(101)-oriented α-cristobalite SiO2 with a single-silanol surface concentration of 4.9 × 10¹⁴ cm⁻², adsorbed product of the step O-SbCl2* + Se(SiMe3)2 → O-SbCl(Se(SiMe3))* + SiMe3Cl (earlier: SbCl3 binds at O-H and loses Cl as HCl), adsorbed at an areal density of 0.61/nm² by r2SCAN on r2SCAN+rVV10 geometries (remark: the product may have lower forms) → ΔE_vac relative to the adsorbate-free surface -0.16 eV